m-ZrO$_2$($\bar{1}$11) fluorinated to 18.0 F per nm², reaction Zr* + 4 F* + 3 HNMe2(g) → Zr vacancy + ZrF(NMe2)3(g) + 3 HF(g) at a top Zr atom (originally bonded to already come out onto the surface, 6.4 Å from its site, and has 6 F), after surface restructuring, in a cell of 1.33 nm² | RPBE//r2SCAN+rVV10 (remark: r2SCAN+rVV10 missed its lab check on which materials etch; the surface has many rebuilt forms, and lower ones may exist; the surface is metastable, as it has a lower form) | overall ΔE per removed atom 4.74 eV
amorphous AlF$_3$, reaction Al* + 3 F* + 3 CH4(g) → Al vacancy + Al(CH3)3(g) + 3 HF(g) at a top Al atom (originally bonded to 5 F), A = 1.39 nm² per surface cell | rev-vdW-DF2//r2SCAN+rVV10 (remark: r2SCAN+rVV10 missed its lab check on which materials etch; one site of one small amorphous model) | overall ΔE per removed atom 9.42 eV
bulk solid NiCl$_2$ (space group R-3m), etch reaction NiCl2(s) + Htfac(g) → NiCl(tfac)(g) + HCl(g) (tfac = trifluoroacetylacetonate) | HSE06-D3(BJ)//r2SCAN+rVV10 (remark: only r2SCAN+rVV10 has a lab check's verdict) | overall ΔE per removed atom 2.34 eV
fluorinated β-Ga2O3(010), with 11.6 F per nm², reaction Ga* + 3 F* + Ga(NMe2)3(g) → Ga vacancy + GaF2(NMe2)(g) + GaF(NMe2)2(g) at a top Ga atom (originally bonded to 3 F and 2 O), 1.37 nm² cell | ωB97M-V//r2SCAN+rVV10 (remark: r2SCAN+rVV10 missed its lab check on which materials etch; the surface is metastable, as it has a lower form) | overall ΔE per removed atom 4.42 eV
amorphous Al$_2$O$_3$ with 7.2 F/nm², reaction Al* + 3 F* + H2(g) → Al vacancy + AlHF2(g) + HF(g) at a top Al atom (originally bonded to 2 O and 2 F), A = 1.11 nm² per surface cell | rev-vdW-DF2//r2SCAN+rVV10 (remark: r2SCAN+rVV10 missed its lab check on which materials etch; one patch of a glass that a learned potential made; the surface is metastable, as it has a lower form) | overall ΔE per removed atom 4.28 eV
bulk CoCl2 (space group R-3m), etch reaction CoCl2(s) + 2 THF(g) → CoCl2(THF)2(g) | rev-vdW-DF2//r2SCAN+rVV10 (remark: only r2SCAN+rVV10 has a lab check's verdict) | overall ΔE per removed atom 0.18 eV
(10$\bar{1}$4) MgCl$_2$, reaction Mg* + 2 Cl* + H2O(g) → Mg vacancy + MgCl(OH)(g) + HCl(g) at a top Mg atom (originally bonded to 5 Cl), A = 1.56 nm² per surface cell | RPBE//r2SCAN+rVV10 (remark: r2SCAN+rVV10 missed its lab check on which materials etch) | overall ΔE per removed atom 2.84 eV
bulk solid ScF$_3$ (space group Pm-3m), etch reaction ScF3(s) + C2H6(g) → ScF2(C2H5)(g) + HF(g) | r2SCAN+rVV10 | overall ΔE per removed atom 6.33 eV
fluorinated anatase TiO$_2$(101) (10.3 F nm⁻²), reaction Ti* + 4 F* + 3 CH4(g) → Ti vacancy + TiF(CH3)3(g) + 3 HF(g) at a top Ti atom (originally bonded to 4 O and 2 F), A = 1.16 nm² per surface cell | rev-vdW-DF2//r2SCAN+rVV10 (remark: r2SCAN+rVV10 missed its lab check on which materials etch) | overall ΔE per removed atom 9.59 eV
bulk solid SnF$_4$ (space group I4/mmm), etch reaction SnF4(s) + NH3(g) → SnF4(NH3)(g) | r2SCAN+rVV10 | overall ΔE per removed atom 0.76 eV
(0001) LaF$_3$, reaction La* + 3 F* + 3 Hacac(g) → La vacancy + La(acac)3(g) + 3 HF(g) at a top La atom (originally bonded to 9 F), A = 1.33 nm² per surface cell | rev-vdW-DF2//r2SCAN+rVV10 (remark: r2SCAN+rVV10 missed its lab check on which materials etch) | overall ΔE per removed atom 4.88 eV
(110) ZnF$_2$, reaction Zn* + 2 F* + Al(CH3)3(g) → Zn vacancy + ZnF(CH3)(g) + AlF(CH3)2(g) at a top Zn atom (originally bonded to 5 F), A = 1.65 nm² per surface cell | RPBE//r2SCAN+rVV10 (remark: r2SCAN+rVV10 missed its lab check on which materials etch) | overall ΔE per removed atom 0.34 eV
β-ZrF4(100), reaction Zr* + 4 F* + 3 Hacac(g) → Zr vacancy + ZrF(acac)3(g) + 3 HF(g) at a top Zr atom (originally bonded to 6 F), 1.54 nm² cell | r2SCAN+rVV10 (remark: this method missed its lab check on which materials etch) | overall ΔE per removed atom 3.25 eV
(110) CuCl, reaction Cu* + Cl* + 2 CNCH3(g) → Cu vacancy + CuCl(CNCH3)2(g) at a top Cu atom (originally bonded to 3 Cl), A = 1.60 nm² per surface cell | HSE06-D3(BJ)//r2SCAN+rVV10 (remark: not checked against measurements; the whole slab distorted, so it may not be the real surface) | overall ΔE per removed atom 0.43 eV
InF3(01-12), reaction In* + 3 F* + 2 SiI4(g) → In vacancy + InFI2(g) + 2 SiFI3(g) at a top In atom (originally bonded to 6 F), 1.17 nm² cell | rev-vdW-DF2//r2SCAN+rVV10 (remark: r2SCAN+rVV10 missed its lab check on which materials etch) | overall ΔE per removed atom 1.37 eV
amorphous HfF$_4$, reaction Hf* + 4 F* + 4 HCl(g) → Hf vacancy + HfCl4(g) + 4 HF(g) at a top Hf atom (originally bonded to 6 F), A = 1.39 nm² per surface cell | HSE06-D3(BJ)//r2SCAN+rVV10 (remark: r2SCAN+rVV10 missed its lab check on which materials etch; one site of one small amorphous model) | overall ΔE per removed atom 3.22 eV